Calculated properties

K5CuO2(O2) [P212121], (210) surface by r2SCAN+U (remark: perhaps lowered by a distortion) => surface energy 0.30 J m-2